{"formula": "CH2CHCH2(ads) → CH2CHCH(ads) + H(ads) on the Rh(111) surface", "xc": "r2SCAN+rVV10//rev-vdW-DF2", "remark": "not checked against measurements; the slab's lower magnetic state isn't used", "reaction energy for separately adsorbed reactants and products [eV]": 0.00}
{"formula": "dissociative electron ionisation of an isolated SbO2Br molecule into SbO2⁺, atomic bromine and 2 outgoing electrons", "xc": "B2GP-PLYP-D3(BJ)//ωB97X-D3(BJ)", "remark": "not checked against measurements; a ground state's spin is unsure", "0 K thermochemical threshold energy [eV]": 12.39}
{"formula": "a-In-Ga-O (cation ratio In:Ga = 3:1)", "case": "O atom (bonded to 4 In at 2.29 to 2.33 Å), defect-free, quenched sample 4", "xc": "HSE06 on r2SCAN geometries", "remark": "such values missed their lab check; a learned potential made the glass; the sign means little, as η is near 1", "¹⁷O quadrupole coupling C_Q (eQV_zz/h) [MHz]": 2.69}
{"formula": "gas-phase silylation Ta((CH3)3CN)(N(CH3)2)3 + SiH4 → Ta((CH3)3CN)(N(CH3)2)2(SiH3) + HN(CH3)2", "xc": "ωB97M-V//ωB97X-D3(BJ)", "Eckart transmission coefficient for the highest-energy transition state at 100 °C": 1.6, "Eckart transmission coefficient for the highest-energy transition state at 200 °C": 1.3, "Eckart transmission coefficient for the highest-energy transition state at 300 °C": 1.2, "Eckart transmission coefficient for the highest-energy transition state at 400 °C": 1.2}
{"formula": "bare α-Al2O3(0001)", "case": "N atom (in C2H6N; bonded to 2 C, and to Al of the surface) of reacted SiMe2(NMe2)2 (split into C4H12NSi (on Al and O) and C2H6N (on Al)), coverage 0.73 per nm²", "xc": "HSE06 ΔSCF on r2SCAN+rVV10 geometries", "remark": "its lab check passed, but had no case like this; other products may be lower", "N 1s core-electron binding energy (CEBE) from the adsorbate-free substrate's vacuum level on a scale anchored to one measured line [eV]": 402.01}
{"formula": "Ru(0001), with a quarter layer of O in hcp hollows (2×2)", "case": "C atom (in C2H5Zn; bonded to 3 H and C) of the adsorbed product of the step ZnEt2 → ZnEt* + Et*, coverage 0.99 per nm²", "xc": "PBEsol ΔSCF on r2SCAN+rVV10 geometries", "remark": "its lab check passed, but had no case like this; the product may have lower forms; the hole is probably overscreened in this small cell", "C 1s binding energy (referenced to the Fermi level, calibrated to one measured line) [eV]": 284.27}
{"formula": "NbOI2-type monolayer NbOI2", "case": "in a form with no polar shift, on its own relaxed lattice", "xc": "DFT (LDA)", "remark": "not checked against measurements; it has no polar well", "energy referenced to the polar configuration [meV per 8-atom cell]": 0.0}
{"formula": "free-standing HfO2 slab (parent phase: tetragonal P42/nmc, orientation: (110), cation layers: 6)", "case": "indexed on a 3.6 × 3.6 × 5.2 Å cell, with 2 H2O taken up on each face per 26 Å² cell", "xc": "PBEsol on r2SCAN+rVV10 geometries", "remark": "not checked against measurements; it may have no barrier to the lower form; sensitive to the arrangement of H; only metastable", "absolute vacuum-level difference between the two surfaces [eV]": 0.00}
{"formula": "short-circuited Ru(0001)/Hf0.5Zr0.5O2(111)/Ru(0001) capacitor with a polar Pca2_1 film", "case": "6 cation planes thick, ordered alloy, hcp Ru strained to fit the film, abrupt single-domain model, polarization counted from cubic fluorite, with 1/2 H added for each outermost cation at its top interface, polarized toward the top interface", "xc": "LDA on r2SCAN+rVV10 geometries", "remark": "the same calculation in HSE06 missed its lab check", "E_C − E_F at the interface that the polarisation points away from [eV]": 1.51, "n-type SBH (polarization into the interface) [eV]": 1.59, "hole Schottky barrier height with polarization pointing away from the interface [eV]": 2.47, "p-type SBH (polarization into the interface) [eV]": 2.39}
{"formula": "non-crystalline SiCN hydrogenated to 39 at.% H (cell formula Si36N22C28H54)", "case": "reaction Si-C + NH3 → Si-NH2 + H-C of one molecule with one Si-C bond, at one 1.92 Å bond picked for a low transition state, with the attacked Si bonded to 2 N and 2 C, and the leaving C to 1 H and 3 Si at angles of 93°, 102° and 146° to the bond", "xc": "r2SCAN on r2SCAN+rVV10 geometries", "remark": "barely checked against measurements; the glass is a bond-switching model; probably about 0.2 eV too low, to judge by coupled cluster on molecules", "relative TS energy ΔE_TS (w.r.t. the gas-phase reactant and guest-free glass) [eV]": 1.00, "E_a (from the molecule's lowest state next to the bond) [eV]": 1.26}
{"formula": "gas-phase bond cleavage in GeBr3I⁻ yielding GeBr3 + I⁻", "xc": "ωB97M-V//ωB97X-D3(BJ)", "remark": "not checked against measurements", "dissociation energy D_0 [eV]": 1.81}
{"formula": "12-formula-unit anatase TiO2 cell containing 4 Al_Ti and 2 oxygen vacancies (V_O)", "case": "lowest arrangement found, stress-free, space group C2/c, the ideal anatase cell's axes a ≤ b", "xc": "DFT (LDA)", "remark": "not checked against measurements", "cell parameter a [angstrom]": 3.471, "cell parameter along the b axis [angstrom]": 3.804, "lattice parameter c [angstrom]": 9.846, "V_f.u. [Å^3]": 32.28, "maximum deviation of the cell angles from 90° [degrees]": 6.7}